Calculated properties

According to r²SCAN+D4, P3N3Br8Cl2 (space group Cm) has a D_calc of 2.94 g/cm^3.
At the DFT-r2SCAN level, NaBa2FeS4 (space group P-1) shows a cell volume per atom of 26.3 Å3/atom.